Within r²SCAN, Y3Se4 [Cmmm] is found to have a product of λ and the phonons' mean square energy in r2SCAN, with any correction for spin-orbit coupling of 78 meV² and a logarithmic mean energy of the phonons that couple of 16.1 meV.
Within Boltzmann equation in PET-MAD, on a structure that the potential relaxed and DFT didn't, with Y's mass set to 45, YVO<sub>4</sub> [I4<sub>1</sub>/amd] (temperature: 300, grain: 20, mass of: Y, mass: 45.0) is found to have a mean lattice thermal conductivity at 300 K by the Boltzmann equation in a learned potential, with one element's mass changed of 11.38 W/(m K), a lattice thermal conductivity in its best direction at 300 K by the Boltzmann equation in a learned potential, with one element's mass changed of 15.98 W/(m K), a lattice thermal conductivity in its worst direction at 300 K by the Boltzmann equation in a learned potential, with one element's mass changed of 9.08 W/(m K), a ratio of the best direction's lattice thermal conductivity to the worst's at 300 K by the Boltzmann equation in a learned potential, with one element's mass changed of 1.76, a mean lattice thermal conductivity with one isotope of each element at 300 K by the Boltzmann equation in a learned potential, with one element's mass changed of 11.40 W/(m K) and a mean width of the phonons, as a share of their frequency, at 300 K by the Boltzmann equation in a learned potential, with one element's mass changed of 1.55 %.
Within r2SCAN+rVV10, Ag<sub>2</sub>MgSiO<sub>4</sub> [I-4] is found to have a formation energy of -2.0 eV per atom.
Bi<sub>4</sub>Te (01-15) [P-3m1] was studied in r2SCAN+rVV10, where its work function equals 4.1 eV.
Zn<sub>2</sub>GaO<sub>2</sub>N [Cmc2<sub>1</sub>] was studied in r²SCAN, where its magnetic moment equals 0.0 μB per atom.
Within r2SCAN, at 300 K with vibrations, Al<sub>6</sub>MoO<sub>12</sub> [R-3] is found to have a volume at 300 K with vibrations by r2SCAN of 9.14 Å³ per atom.
Within r2SCAN+U, AgCu<sub>6</sub>VMo<sub>5</sub>O<sub>24</sub> [P1] is found to have a volume of 14 Å³ per atom.
Within r2SCAN+rVV10, La<sub>3</sub>AlSi<sub>2</sub> [Pnma] is found to have a density of 5.17 g/cm³, an energy above competing phases of 30 meV/atom, a cohesive energy of 5.04 eV/atom and a states at Fermi level of 0.56 per eV per atom.
Within r²SCAN, Ca<sub>11</sub>(CN<sub>2</sub>)<sub>2</sub>N<sub>6</sub> [P4<sub>2</sub>/mnm] is found to have a free path beyond which half of the heat is carried at 300 K by the Boltzmann equation in r2SCAN of 3.5 nm, a mean lattice thermal conductivity with one isotope of each element at 300 K by the Boltzmann equation in r2SCAN of 1.93 W/(m K) and a share of the heat-carrying phonons' scattering that is by four-phonon collisions at 300 K by the Boltzmann equation in r2SCAN of 37.2 %.
Within r2SCAN+U, ZnNiGe2O6 [C2/c] (remark: without scattering by spins) is found to have a lattice thermal conductivity along a at 300 K by the Boltzmann equation in r2SCAN+U of 5.71 W/(m K), a lattice thermal conductivity along b at 300 K by the Boltzmann equation in r2SCAN+U of 5.99 W/(m K), a lattice thermal conductivity along c at 300 K by the Boltzmann equation in r2SCAN+U of 8.34 W/(m K), a lattice thermal conductivity in its best direction at 300 K by the Boltzmann equation in r2SCAN+U of 9.95 W/(m K) and a mean lattice thermal conductivity with one isotope of each element at 300 K by the Boltzmann equation in r2SCAN+U of 7.07 W/(m K).
Within isotropic Eliashberg theory in r2SCAN, Heusler Ni<sub>2</sub>TaAl is found to have a superconducting temperature by isotropic Eliashberg theory in r2SCAN of 4.1 K.
Within r²SCAN, SrNb<sub>4</sub>O<sub>6</sub> [P4/mmm] is found to have a shear modulus of 119 GPa and a Young's modulus of 299 GPa.
Within Boltzmann equation in the hybrid HSE06, La<sub>2</sub>MnTiO<sub>6</sub> [P2<sub>1</sub>/c] (temperature: 300) is found to have a mean width of the phonons, as a share of their frequency, at 300 K by the Boltzmann equation in HSE06 of 3.90 % and a share of the lattice thermal conductivity that is tunnelling between modes at 300 K by the Boltzmann equation in HSE06 of 15.00 %.
Within r²SCAN, LiMg<sub>3</sub>Ga<sub>3</sub> (130) [Cmcm] is found to have a work function of 3.7 eV.
Pd<sub>3</sub>B [Pnma] was studied in r²SCAN, where its product of λ and the phonons' mean square energy in r2SCAN equals 200 meV² and its logarithmic mean energy of the phonons that couple in r2SCAN equals 17.4 meV.
Cs<sub>2</sub>HfS<sub>3</sub> [Cmcm] was studied in HSE06, where its calculated band gap equals 3.0 eV.
RbTlTiO3 [Pnma] (temperature: 300) was studied in r2SCAN+rVV10, where its lattice thermal conductivity along c at 300 K by the Boltzmann equation in r2SCAN equals 0.72 W/(m K).
Li2Ga2GeS6 [Fdd2] was studied in r²SCAN, where its magnetic moment equals 0.0 μB per atom.
VIrBe<sub>4</sub> [P6<sub>3</sub>mc] was studied in r²SCAN, where its volume equals 10 Å³ per atom.
TmMn<sub>2</sub>O<sub>5</sub> [Pbam] was studied in HSE06 (remark: 4f levels left out), where its calculated least direct gap equals 3.05 eV.
AgHg<sub>2</sub>AlS<sub>4</sub> [I-42m] was studied in HSE06, of the electrons alone, at long wavelengths, where its birefringence equals 0.041 and its refractive index equals 2.486.
The (10-10) surface of Hf3N [R-3c] was studied in r²SCAN, where its surface energy equals 2.3 J/m².
Within AFQMC on the volume (with the RPA's size correction), AgZn<sub>2</sub>InTe<sub>4</sub> [I-42m] is found to have a volume by AFQMC of 30.68 Å³ per atom, a correction by AFQMC to the volume of -1.7 % and a bulk modulus by AFQMC of 51 GPa.
TiNiZn<sub>3</sub> [Pm-3m] was studied in r²SCAN, where its bulk modulus equals 135 GPa.
In<sub>2</sub>Te<sub>2</sub>S (130) [Imm2] was studied in r2SCAN+rVV10, where its surface energy equals 0.4 J/m².
YTa<sub>2</sub>Os<sub>3</sub> [P4/mmm] was studied in r²SCAN, where its magnetic moment equals 0.0 μB per atom.
Mg<sub>3</sub>Pd<sub>4</sub>Bi [R-3m] (wavelength: 633, thickness: 10) was studied in PBEsol, where its yellowness b* equals 4, its chroma C* equals 5, its share of sunlight that a flat surface absorbs equals 36 %, its transmittance of daylight through a film 10 nm thick equals 34 %, its width of the hyperbolic range of photon energy equals 0.00 eV and its contrast of the reflectance between polarisations at 633 nm equals 3 points.
Li<sub>3</sub>LuCl<sub>6</sub> [C2] was studied in HSE06, where its calculated least direct gap equals 6.91 eV.
Within r²SCAN, Sc<sub>2</sub>BiTe (10-14) [R-3m] is found to have a surface energy of 0.4 J/m².
Within r²SCAN, MnNi<sub>4</sub>Zn<sub>3</sub> [I4/mmm] is found to have a magnetic moment of 0.6 μB per atom.
Sc<sub>3</sub>PdGa<sub>3</sub> [C2/m] was studied in r²SCAN, where its magnetic moment equals 0.0 μB per atom.
Within r2SCAN+rVV10, Rb<sub>2</sub>InTe<sub>2</sub> [P2<sub>1</sub>/c] is found to have a calculated band gap of 1.3 eV.